Simulation summary

tetragonal intermetallic FeRu(110) (space group #123) (3.6 Å thick film) was studied in DFT-LDA (remark: doubtful), where its DOS near EF (about ±0.2 eV) equals 2.200 states/eV per atom.
orthorhombic titanium vanadium oxide TiVO4(010) (space group #65) (6.6 Å thick film) was studied in GGA-PBE, where its γ_surf equals 0.16 J m-2.
tetragonal intermetallic NiAg2Al3 (space group #123) was studied in WC, where its DOS near EF (about ±0.4 eV) equals 0.280 states/eV per atom.
Within DFT-LDA, cubic ruthenium germanide RuGe2(111) (space group #225) (16.9 Å thick film) is found to have a work function Φ of 4.80 eV.
Within GGA-PBEsol, a neutral lithium vacancy defect (next to 4 Ag and 4 Li) in cubic intermetallic Li2AgAl (space group #216) (32 atoms per supercell, pure elements as reference) (remark: doubtful) is found to have a formation enthalpy of 1.36 eV.
A 2D sheet of monoclinic PtSnS2Se2 (space group #12) (2-layer stack) was studied in PBE+D3(BJ), where its calculated band-gap energy equals 0.51 eV.
Within MACE-MPA-0 (machine-learned potential), BiSbTe3 (space group Immm) (remark: doubtful: it relaxed to a cell whose proportions differ from the given one's by over 8%) is found to have a lowest Γ-point phonon frequency excluding acoustic modes (imaginary reported as negative) of 12.95 cm-1.
A 2D sheet of monoclinic TiZrS2Se2 (space group #6) (2-layer stack) was studied in PBE+D3(BJ), where its work function Φ equals 5.43 eV.
A neutral oxygen vacancy defect (site 2 of 3) in orthorhombic GeSi3O8 (space group #65) (24 atoms per supercell, pure elements as reference) was studied in GGA-PBEsol, where its formation enthalpy equals 5.34 eV.
Within TPSS, orthorhombic In2Al2Sb3N (space group #35) (remark: doubtful: this method may have relaxed the cell to another structure than the given one) is found to have a DOS near EF (about ±0.4 eV) of 0.268 states/eV per atom.
Vanadium substituting for niobium in orthorhombic intermetallic TiNbAl6 (space group #65) (1 in every 4 substituted) was studied in GGA-PBEsol, where its lattice parameter a equals 5.380 Å, its length of lattice vector b equals 8.531 Å, its cell parameter along the c axis equals 5.380 Å, its average bond length at the dopant site (12 nearest neighbors) equals 2.775 Å and its change in average atomic volume equals -1.002 %.
Within revPBE, cubic intermetallic ScTaMo4 (space group #216) (remark: doubtful: it includes the strain energy of another functional's geometry) is found to have a formation enthalpy of -0.02 eV/atom.
Neutral interstitial hydrogen in fluorite-type cobalt disilicide (space group #225) (supercell size: 24 atoms) was studied in GGA-PBE, where its maximum atomic displacement in the host lattice equals 0.145 Å.
monoclinic B3Al2As5(100) (space group #5) (12.4 Å thick film) was studied in GGA-PBE, where its ionization energy equals 4.61 eV.
FeCu (space group P4/mmm) was studied in GGA-PBEsol, where its aggregate compressional wave velocity VP equals 5.282 km s⁻¹, its aggregate shear-wave velocity VS equals 2.592 km s⁻¹ and its θD from the mean sound velocity equals 386.3 K.
Within r²SCAN, orthorhombic lead hafnium zirconium oxide Pb2HfZrO6 (space group #44) is found to have an avg. distance from Hf to its 6 NNs of 2.080 Å.